Calculated properties

Formula, Space group, Functional, Enthalpy of formation [eV per atom]
rubidium lanthanum telluride (RbLaTe4), P4/nbm, r²SCAN+rVV10, -1.20